Calculated properties

formula	symmetry	method	remark	result
Ba3ZnGe3	C2/m	DFT (r2SCAN)	-	plasma frequency 0.95 eV; root-mean-square Fermi velocity 2.91 ×10⁵ m/s; interconnect figure of merit ρλ 171 ×10⁻¹⁶ Ω m²; smallest principal plasma frequency 0.80 eV; highest plasma frequency ωp in any direction 1.13 eV; resistivity–mean free path product along the best axis 129 ×10⁻¹⁶ Ω m²
Y3Zn3Si2	Cmcm	DFT (r2SCAN)	metallic, and in good metals electrons carry most of the heat	Pugh ratio (K/G) 1.52; longitudinal speed of sound 5.41 km/s; S-wave velocity VS 3.21 km/s; Debye velocity 3.55 km/s; Debye temperature (ΘD) 384 K; minimum lattice thermal conductivity κ_min 0.87 W/mK
CuGa5S8	C2	r2SCAN shifted to the HSE06 gap	-	long-wavelength limit of the optical refractive index n∞ 2.41; ion-clamped dielectric constant 5.83; n at 589 nm 2.56; Δn (long-wavelength limit) 0.014; birefringence at a wavelength of 589 nm 0.037; photon energy at which the direct absorption coefficient reaches 1 μm⁻¹ 2.78 eV
Ca3Ga	P4_2/n	DFT (r2SCAN)	-	Ga 4s electron count per atom (filled states) 1.7; gallium 4s band centre (filled states only, Fermi level at zero) -5.77 eV; Ga 4p electron count per atom (filled states) 3.7; gallium 4p band centre (filled states only, Fermi level at zero) -1.15 eV
V6PtGa	Pm-3	DFT (r2SCAN)	-	bare conduction-electron plasma energy Ep 2.49 eV; energy of the lowest plasmon mode 17.89 eV; quasi-static Q_LSPR (−ε1/ε2) at 633 nm 0.19; percentage of solar radiation absorbed by an opaque slab 35 %; light transmittance τv of a 10 nm layer 14 %; average imaginary part of the interband relative permittivity (800–2500 nm) 57
Na2BiIO6	P2_1/c	DFT (r2SCAN)	-	n-type DOS effective mass 0.69 m_e; effective density of states in the conduction band at 300 K 1.4e+19 cm^-3; energy offset of the second conduction band from the first 0.02 eV; hole mass 1.6 m_e; hole density-of-states effective mass 2.6 m_e; effective density of states in the valence band at 300 K 1.1e+20 cm^-3
C4H12F6N10Si	P-1	DFT (r2SCAN)	-	r2SCAN-calculated gap in the absence of spin-orbit effects 4.51 eV
SrPd3Ga4	P4/mmm	DFT (r2SCAN)	-	absorption cross section per unit volume of a small sphere in water from 400 to 700 nm 26 μm²/μm³; absorption cross section per unit volume of a small sphere in water from 700 to 1350 nm 3.4 μm²/μm³
Ba2Ag(BO3)2	C2/m	DFT (r2SCAN)	-	maximum spin moment within an atomic sphere 0.31 μB
Zr6PdGe2	P-62m	DFT (r2SCAN)	-	intensity reflection coefficient at 450 nm 51 %; intensity reflection coefficient at 550 nm 56 %; intensity reflection coefficient at 633 nm 56 %; intensity reflection coefficient at 650 nm 58 %
IrSnP	P2_1/c	DFT (r2SCAN)	-	average Bader charge of Ir -0.68 e; average Bader charge of Sn 0.78 e; average Bader charge of P -0.10 e
Sc6MgHf	P4/mmm	DFT (r2SCAN)	-	cell volume per atom 24.2 Å³/atom
La8SiTe4S3	R-3m	r2SCAN+rVV10	-	interband imaginary permittivity ε″ at 3 eV 6.3; interband imaginary permittivity ε″ at 5 eV 8.1
SrPu2S4	Cmcm	r2SCAN+rVV10 shifted to the HSE06 gap	-	calculated absorption onset relative to the band gap 0.04 eV; photon energy at which the direct absorption coefficient reaches 10 μm⁻¹ 1.83 eV; α_direct at λ = 589 nm 9.9 per μm; limiting efficiency of a 0.5-micrometre-thick solar cell based on the direct absorption spectrum 27.3 %
LaAgAsO	P4/nmm	DFT (r2SCAN)	-	bandwidth of hyperbolic dispersion 0.39 eV; average imaginary part of the interband relative permittivity (800–2500 nm) 10
Ac2Rh2I	P-6m2	r2SCAN+rVV10	-	calculated band gap 0.00 eV